Simulation summary

| formula | case | functional | remark | increase in resistance-area product over the clean boundary [fΩ m²] | area-specific resistance [fΩ m²] | electron reflection coefficient R (mean) [%] | area-normalized Landauer conductance [×10¹⁵ S/m²] |
|---|---|---|---|---|---|---|---|
| Ag at the Σ7 (321)[-111] symmetric tilt grain boundary in fcc Ir | substituting for Ir, 3.62 solute atoms per nm² | PBEsol + Landauer transport | the same calculation in r2SCAN missed its lab check on pure metals' clean boundaries; the solute changed the boundary's structure; the functionals differ widely on the added resistance; may not be converged | -0.062 | 0.661 | 57.2 | 0.8643 |